At the LDA level, Mo3Co in Immm, no. 71 (+1% uniaxial strain along [001], other dimensions held) shows an electronic density of states near the Fermi level (within about 0.2 eV) of 1.250 states/eV per atom, a mean Fermi speed of 2.971 10⁵ m/s, a spin polarisation in the vicinity of the Fermi level of -19.71 % and a maximum local spin moment of 0.967 Bohr magnetons.
At the PET-MAD-S 1.6+D3(BJ) (machine-learned potential) level, ordered Cd0.8Zn0.2Se0.4Te0.6 in R3m, no. 160 shows a lowest ω_opt(Γ) (< 0 if imaginary) of 20.63 cm-1, a mean phonon thermal conductivity κ_ph at a temperature of 300 K of 3.180 W m⁻¹ K⁻¹, a phonon thermal conductivity perpendicular to the c-axis at 300 K of 3.461 W m⁻¹ K⁻¹ and a mean κ_lat of the monoisotopic crystal at T = 300 K of 3.222 W m⁻¹ K⁻¹.
At the GGA-PBEsol level, FeScO3 in Amm2, no. 38 (remark: not the ground state; without LO-TO splitting) shows an ω_max(Γ) of 649 cm-1.
At the r²SCAN level, TaLaMg2O6 in C2/m, no. 12 shows a conduction-band effective mass of 0.62 m_e.
At the GGA-PBEsol level, D019 GaFe3 in P6_3/mmc, no. 194 (+0.8% biaxial strain in the (10-10) plane) (remark: without LO-TO splitting) shows an ω_max(Γ) of 303 cm-1.
According to HSE06, ferruccite (NaBF4) in Cmcm (at 1.5 GPa) has a theoretical lowest direct bandgap of 10.78 eV.
According to GGA-PBEsol, Fe2YSiGe in I4mm, no. 107 (remark: doubtful) has a spin polarisation in the vicinity of the Fermi level of -5.51 % and a maximum local spin moment of 0.079 Bohr magnetons.
At the MN12-SX level, BiBa2KO5 in Immm, no. 71 (-1% biaxial strain in the (010) plane) shows a theoretical band-gap energy of 3.11 eV.